Calculations on a Zn atom (bonded to 4 O; 3.41 Å from the defect) at interstitial H (charge -1; as a hydroxyl; nearest metals Ga at 2.6 Å, Ga at 2.7 Å, In at 2.7 Å, In at 2.8 Å and In at 3.2 Å) in amorphous InGaZnO_x (In/Ga/Zn molar ratio 3/1/1) with r²SCAN (remark: not checked against measurements; a learned potential made the glass; metals trap two of the electrons, and in HSE06 such forms are almost never as stable as charge +1; without the cell's charged background, about 0.2 eV higher per unit of positive charge; with the core hole its sign may differ) yield a Zn 1s BE shift (initial state only) vs. mean Zn BE of the defect-free film of 0.40 eV and a Zn 1s binding energy shift in the initial-state approximation, relative to the same atom without the defect of 0.08 eV.

Calculations on a defect pair of a B-on-Al substitution and a N self-interstitial in 2H-aluminum nitride (charge +2, spin 1/2, about Cs symmetry, nucleus: Al with 4 N at 1.85 to 1.94 Å, 2.74 Å from the atom with the most spin, mean of 2 alike) with r2SCAN on HSE06 geometries yield a ²⁷Al nuclear quadrupole coupling constant (NQCC) of 8.23 MHz and a spin density integrated over the atom's Voronoi cell of 0.018 electrons.

With r2SCAN+rVV10 on r2SCAN geometries, we obtain for a surplus Mg atom in BPSG with three B and two P atoms per 14 Si atoms (charge state q = +1, electron chemical potential at midgap, average over the cells' most stable sites) (remark: not checked against measurements; the glass is a bond-switching model; charge or spin leaves the guest in some cells; an electronic state is unsure) an insertion energy relative to bulk Mg of -0.60 eV and a solution energy relative to an isolated Mg atom of -2.41 eV.

With LDA, we obtain for polar o-ZrO2 with 6.25% of the cations replaced by Er and 1.56% of the O sites left vacant as compensation ((111) film, 0% biaxial strain, Zr30Er2O63 SQS cell, homogeneous polarization switching with polar and spacer layers interchanged) (remark: the same calculation in r2SCAN+rVV10 missed its lab check; real films switch at far lower fields) an intrinsic coercive field from max. dE/dP along the path, forward switching of 8.0 MV/cm and an E_c,int from the path's maximum slope, backward direction of 6.4 MV/cm.

With HSE06, we obtain for As on Ga's site next to a vacancy of Ga in zinc-blende GaAs (space group F-43m) (charge 0, spin 1/2, about C1 symmetry, nucleus: As with 3 Ga at 2.41 to 2.45 Å, 3.67 Å from the atom with the most spin) (remark: probably depends on the cell's size; the isotropic part lacks core polarization; in a test radical the isotropic part was over 25% off the all-electron value) a ⁷⁵As A-tensor principal value closest to zero of 89.4 MHz, a ⁷⁵As principal hyperfine coupling constant of intermediate magnitude of 90.9 MHz and a ⁷⁵As principal hyperfine coupling constant of largest magnitude of 138 MHz.

With r²SCAN, we obtain for Sc replacing Al at the coincidence-site interface joining the (111) face of Al3Sc to the N-terminated (000-1) face of wurtzite AlN (single antisite per 1.16 nm², domain-matched 4:13 in surface cells, rotated 13.9°, residual strain of 3.2% and 3.2% in the AlN) (remark: this method missed its lab check; an idealized interface, with no sites tried inside the AlN; the conductor would break within itself first; the fracture surfaces are metastable) a work-of-separation change per antisite atom, Rice–Wang, Al3Sc fracture surface (embrittling if negative) of 0.35 eV and a work-of-separation change per unit area with the antisite atom on the Al3Sc fracture surface of 0.05 J/m2.

Calculations on an In atom (neighbours O at 2.07, 2.15, 2.22, 2.22, 2.24 and 2.25 Å; nearest metal Zn at 2.99 Å; 6.53 Å from the defect) at interstitial H (charge 0; as a hydroxyl; nearest metals Ga at 2.4 Å, Zn at 2.6 Å, In at 2.7 Å, Ga at 3.2 Å and Zn at 3.2 Å) in amorphous InGaZnO4 of low density (4.75 g/cm³) with HSE06 on r2SCAN geometries (remark: a learned potential made the glass; it may ionize in a larger cell) yield a l = 0 component of the spin population in the atom's PAW augmentation sphere of 0.004 electrons, a p-orbital spin population in the atom's PAW sphere of 0.000 electrons and a spin-up minus spin-down d occupation in the atom's PAW sphere of 0.000 electrons.

With LDA, we obtain for wurtzite GaN with Gd on 33.3% of the cation sites ((0001) film at -3% biaxial strain, one quasi-random Ga32Gd16N48 cell, lowest unconstrained path found for polarization reversal in 48 formula units) (remark: not checked against measurements) an activation barrier for ferroelectric switching of 53.2 meV per formula unit.

With r²SCAN, we obtain for B on Si's site with added H near the interface of SiO2 on the polar faces of 4H-SiC (3.7 Å into the 4H-SiC from interface 1, the Si face, (0001), of 4H-SiC against SiO2) (remark: one site in one model; not checked against measurements) a binding energy (positive if bound) relative to interstitial H 7.0 Å into the 4H-SiC, Fermi level at the VBM of 4H-SiC of 2.60 eV, a dissociation energy to interstitial H 7.0 Å inside the 4H-SiC, Fermi level at the middle of the 4H-SiC band gap of 2.69 eV and an energy gained by moving H from an interstitial site 7.0 Å into 4H-SiC to the bound site, E_F at the conduction-band edge of 4H-SiC of 0.28 eV.

With optB88-vdW//rev-vdW-DF2, we obtain for SiH2I2* → SiHI2* + H* over RuSi(110) in the CsCl structure type, Ru/Si-terminated, carrying 2.1 TMM/nm² (0.97 nm² cell, tmm: trimethylenemethane) (remark: the same calculation in rev-vdW-DF2 missed its lab check on clean surfaces' barriers; the surface itself rearranges; the layer rearranges into a higher form than its reference, and a lower one may exist; the barrier may be too low, as DFT didn't follow the whole path) a reverse reaction barrier with respect to separately adsorbed products of 1.12 eV and a transition-state energy referenced to the vapor-phase reactant of -1.23 eV.

With B3LYP-D4/C-PCM, we obtain for the fourth transition state in the aqueous cleavage of the Mo-O bond of MoO2(OH)-OMoO2OH (a cluster model of MoO3) by H2O2 (keeping its O-O bond) (3 further explicit waters, etchant at 1 mol/L, a path on which the metal first binds the new group; at this point: Mo-O breaks) a Mo–O distance to the leaving group of 3.388 Å and a magnitude of the imaginary vibrational frequency of 66 cm^-1.

Calculations on thermal ALD of TiSi2 on Si/Ti-terminated C54-TiSi2(131) (axes a < b < c) from TiCpCl3, then SiH2I2 (doses: 10 Pa for 2 s then 100 Pa for 10 s, with 5 s purges) with a mean-field microkinetic model on RPBE//rev-vdW-DF2 (worse than guessing on published processes) (remark: this model missed its lab check; the model has no sink for the precursor's carbon, so any that stays limits growth; some by-products' volatility is assumed; saturation is unsure, as dense layers rebuild the surface; no growth of TiSi2; that may be false, as this functional puts deposition too far uphill) yield a net Si gain per ALD cycle at a substrate temperature of 100 °C of 0.00 atoms/nm² and a net Ti gain per ALD cycle at a substrate temperature of 100 °C of 0.00 atoms/nm².

With HSE06 on r2SCAN geometries, we obtain for InP (space group F-43m) doped with 6.1×10²⁰ cm⁻³ Tl occupying 3.12% of the In sublattice (neutral dopants in a periodic supercell, lattice constants fixed at the undoped r2SCAN+rVV10 values, without SOC) (remark: not checked against measurements) a number of delocalized host-band carriers per dopant atom of 0.00, a calculated intrinsic band gap of the host material of 1.393 eV and a calculated E_LUMO − E_HOMO of the doped cell over the sampled k-points of 1.334 eV.

With r2SCAN+rVV10, we obtain for a vacuum-separated Hf0.5Zr0.5O2 (111) slab containing 10 cation planes and constructed from the non-centrosymmetric orthorhombic structure (space group Pca2_1) (P ∥ c, alternating Hf/Zr planes, unpassivated) (remark: not checked against measurements; includes the effect of the field from its faces' net charge) a slab energy in excess of the bulk crystal divided by the total area of both surfaces of 1.818 J/m2 and a ΔE vs. bulk monoclinic (P21/c) of 296.2 meV per cation.

Calculations on the aqueous cleavage of the Si-N bond of SiF3-NHSiH3 (a cluster model of silicon nitride) by HF2⁻ (1 further explicit water, etchant at 1 mol/L, an alternative to the lowest path found, associative path) with DLPNO-CCSD(T)/CBS//B3LYP-D4 plus ωB97M-V/SMD solvation (remark: this method missed its lab check; rough, as a constrained structure stands in for a saddle; the vibrations don't confirm a saddle; with so few waters the barrier may be far off; ωB97M-V's Si-N barriers are far below those from measured etch rates) yield a Δ‡G at 25 °C (greatest increase from the reactants or any preceding local minimum) of 37.0 kJ mol⁻¹.

Calculations on Al(CH2CHCH2)I(a) → Al(CH2CHCH2)(a) + I(a) on the Al-terminated (100) face of NiAl with rev-vdW-DF2 (remark: this method missed its lab check) yield an activation barrier relative to the adsorbed reactant of 0.03 eV.

With rev-vdW-DF2, we obtain for Si3H8* → SiH3SiHSiH3* + H* on the Si-terminated Mo3Si(110) surface with 3.7 PF3/nm² preadsorbed (surface cell area 1.35 nm²) (remark: this method missed its lab check on clean surfaces' barriers; the barrier may be too high, as the path starts above the reactants' lowest state; the layer rearranges into a higher form than its reference, and a lower one may exist) a transition-state energy referenced to the vapor-phase reactant of -0.57 eV and a transition-state destabilization relative to the clean surface, both energies referenced to the gas (positive = less stable) of 1.16 eV.

Calculations on the reaction Mg(THF)* + 2 F* → Mg vacancy + MgF2(THF)(g) at a top Mg atom (originally bonded to 5 F) on MgF2(110) (1.58 nm² cell) with rev-vdW-DF2//r2SCAN+rVV10 (remark: not checked against measurements) yield an energy to desorb the etch product of 5.48 eV.

Calculations on a defect pair of a N-on-O substitution and a N-on-O substitution in cubic scandium oxide (space group Ia-3) (charge +3, C1 symmetry, local vibrational mode: the only one, mainly a stretch of N-N) with RPBE at r2SCAN's lattice (remark: its lab check passed, but had no case like this) yield a mode frequency (harmonic) of 1834 cm^-1.

Calculations on the reaction RhCp(CO)2* → RhCp(CO)* + CO* on Rh(211) precovered with 7.9 O per nm² (surface cell area 1.78 nm²) with harmonic transition-state theory on optB88-vdW//rev-vdW-DF2 (remark: the same calculation in rev-vdW-DF2 missed its lab check on clean surfaces' barriers; the barrier may be too high, as the path starts above the reactants' lowest state; the layer rearranges into a higher form than its reference, and a lower one may exist; may be too fast, as any rise to the separated fragments isn't counted) yield a log10(s_r) at 300 °C, with s_r the reactive sticking coefficient without blocking by the layer of 0.0.

Calculations on the reaction CoCp(CO)2(g) + 2 Al(C2H5)3(g) → CoAl(s) + AlCp(g) + 4 C2H4(g) + 2 C2H6(g) + 2 CO(g) + H2(g) with optB88-vdW//rev-vdW-DF2 (remark: this method missed its lab check, putting depositions too far uphill) yield an electronic reaction energy ΔE_r of 3.35 eV, a reaction free energy at 200 °C with each gas at 1 bar of -1.45 eV, a reaction free energy at 300 °C with each gas at 1 bar of -2.35 eV and a reaction free energy at 400 °C with each gas at 1 bar of -3.22 eV.

Calculations on gaseous SiHMe(OEt)2 (name: diethoxy(methyl)silane (DEMS)) with binary-encounter-Bethe (BEB) theory on G0W0 levels//ωB97X-D3(BJ) (remark: not checked against measurements) yield a Maxwellian electron-impact ionization rate coefficient at T_e = 2 eV of 3e-16 m³/s, a Maxwellian electron-impact ionization rate coefficient at T_e = 3 eV of 3.1e-15 m³/s, a Maxwellian electron-impact ionization rate coefficient at T_e = 5 eV of 2.3e-14 m³/s and a Maxwellian electron-impact ionization rate coefficient at T_e = 10 eV of 1.4e-13 m³/s.

With PBEsol, we obtain for the In solute atom at the (111) surface of aluminum (space group Fm-3m) (substitutional In in the Al edge row of a close-packed step (type B, triangular microfacet), In–In spacing 8.5 Å along the step, unreconstructed vicinal (332) with 13.1 Å terraces) a height h above the ideal (unrelaxed) step edge of 0.37 Å, a lateral position relative to the bulk-terminated step edge (lower-terrace side positive) of 0.10 Å and a shortest In-Al interatomic distance of 2.93 Å.

Calculations on a Ga atom (bonded to 5 O; to 4 O without the defect; 2.52 Å from the defect) at interstitial H (charge -1; as a hydroxyl; nearest metals Ga at 2.3 Å, Ga at 2.5 Å, Ga at 2.5 Å, Ga at 2.6 Å and Ga at 2.7 Å) in amorphous InGaZnO_x (In/Ga/Zn molar ratio 1/4/1) with HSE06 on r2SCAN geometries (remark: such values missed their lab check; a learned potential made the glass; it may ionize in a larger cell; metals trap two of the electrons, and in HSE06 such forms are almost never as stable as charge +1) yield a ⁷¹Ga quadrupole coupling C_Q (eQV_zz/h) of 17.9 MHz.